Compound, Symmetry, System, Method, Remark, Result
Ba3NbSe9SrTa, P3m1, -, DFT (PBEsol), -, energy of formation -1.32 eV/atom
Pt3Ru, Cmmm, -, TPSS, -, density of states within about 0.2 eV of the Fermi level 1.551 states/eV per atom; mean Fermi velocity 3.062 10⁵ m/s
ordered Mo0.5W0.5O2Cl2, Pm, -, HSE06 hybrid DFT, doubtful: it includes the strain energy of another functional's geometry, energy of mixing from WO2Cl2 and MoO2Cl2 in the Pmc21 structure 2.903 meV/atom
Au2CuNiSn2, Immm, +2.25% axial strain in the [001] direction, PET-OMat-S (machine-learned potential), -, "energy relative to the unstrained cell 2.772 meV/atom; uniaxial stress, positive in tension 2.164 GPa"
CuLa, P6_3/mmc, -, DFT (PBEsol), -, "resistivity times mean free path, ρλ (in the basal plane) 12.46 10⁻¹⁶ Ω m²; resistivity times mean free path, ρλ (along c) 8.013 10⁻¹⁶ Ω m²"
ordered Sr0.5Ca0.5O, P4/mmm, under 4 GPa pressure, DSH, -, theoretical band gap 6.46 eV
ordered Hf0.75Zr0.25N, P4/mmm, -, HSE06 hybrid DFT, -, elastic constant C33 582.4 GPa; elastic constant C44 131.0 GPa; Poisson's ratio (Hill average) 0.259; longitudinal speed of sound in a polycrystal 6.397 km/s; transverse speed of sound in a polycrystal 3.647 km/s; elastic Debye temperature 532.6 K
CuIn5, P-3m1, -, r2SCAN meta-GGA, -, volume 23.6 Å³/atom
CCrFe2Sn, P4/mmm, -, PET-OMat-S (machine-learned potential), -, shear modulus (Hill average) 88.44 GPa; Young's modulus (Hill average) 216.1 GPa; elastic constant C11 258.9 GPa; elastic constant C12 18.06 GPa; elastic constant C13 74.31 GPa; elastic constant C33 343.4 GPa
ordered Sr0.5Ca0.5HfN2, P4mm, -, vdW-DF2, -, lowest optical phonon at the zone centre (negative if imaginary) -73.77 cm⁻¹
Cr2Mn3Al, P4/mmm, at 10 GPa, PET-OMat-S (machine-learned potential), -, lowest optical phonon at the zone centre (negative if imaginary) 147.2 cm⁻¹
ordered BeSe0.25Te0.75, P-4m2, under 6 GPa pressure, PET-OMAD-S (machine-learned potential), -, volume 19.1 Å³/atom
ordered Cd0.25Hg0.25Zn0.5Te, P-4m2, -, DFT (PBEsol), -, bulk modulus 46 GPa
In5N4P, R3m, -1.5% uniaxial strain along [0001], HSE06 hybrid DFT, -, volume 17.1 Å³/atom
Li3NbSe2Te2, Cmm2, -, SevenNet-0 (machine-learned potential), -, energy of formation -0.83 eV/atom
F6LiTlZr, P312, -, DFT (PBEsol), -, hole mass (harmonic mean over directions) 1.358 m_e; shear modulus (Hill average) 10.67 GPa; Young's modulus (Hill average) 28.28 GPa; elastic constant C11 47.16 GPa; elastic constant C12 22.97 GPa
V2Mo, Fmmm, -, PET-OMat-S (machine-learned potential), -, energy of formation -0.06 eV/atom
ordered Cd0.5Zn0.5I1.5Br0.5, P1, -, rev-vdW-DF2, doubtful, hole mass (harmonic mean over directions) 0.699 m_e
ordered Ca2AuAs0.5P0.5, P2/m, -, PET-MAD-S 1.6+D3(BJ) (machine-learned potential), without LO-TO splitting, top optical phonon 269 cm-1
Hf3S2Se3Te, P1, -, r2SCAN+rVV10, -, energy of formation -1.55 eV/atom
NbWSe3Te, P3m1, -, rVV10, without LO-TO splitting, top optical phonon 279 cm-1
AlAu6Pd, I4/mmm, in the unit cell of MgPdAu6, r2SCAN meta-GGA, without LO-TO splitting, top optical phonon 200 cm-1
AgRh2Zn3, Cmmm, -, revTPSS, doubtful: it includes the strain energy of another functional's geometry, energy of formation -0.35 eV/atom
Al4TaTi3, C2/m, -, DFT (PBEsol), -, elastic Debye temperature 486.1 K